## rhombohedral RbEuO2 in R-3m
DFT (PBEsol) results
density of states within about 0.4 eV of the Fermi level: 1.085 states/eV per atom
spin polarisation near the Fermi level: 100 %
largest spin moment on one atom: 6.052 μB

## tetragonal CaYPd4Si2P2 in P4mm, 1/1 SL
DFT (r2SCAN) results
remark: doubtful: the k-mesh, or the interpolation on it, may be too coarse
density of states within about 0.4 eV of the Fermi level: 0.397 states/eV per atom

## hcp Cu in P63/mmc
DFT (r2SCAN) results
density of states within about 0.4 eV of the Fermi level: 0.294 states/eV per atom

## orthorhombic Ag2CuNi in Cmmm, 1/1 SL
hybrid DFT (HSE06) results
density of states within about 0.4 eV of the Fermi level: 0.273 states/eV per atom

## orthorhombic CaIrPtSiGe in Pmm2, 1/1 SL
optB86b-vdW results
density of states within about 0.4 eV of the Fermi level: 0.366 states/eV per atom

## BaCu3Si in P4/nmm
vdW-DF-cx results
density of states within about 0.4 eV of the Fermi level: 0.474 states/eV per atom

## rhombohedral Pd6SnPb in R-3m, 2/2 SL
DFT (PBEsol) results
remark: doubtful: the k-mesh, or the interpolation on it, may be too coarse
density of states within about 0.4 eV of the Fermi level: 0.449 states/eV per atom

## orthorhombic MoNi in Pmma
WC results
density of states within about 0.4 eV of the Fermi level: 0.868 states/eV per atom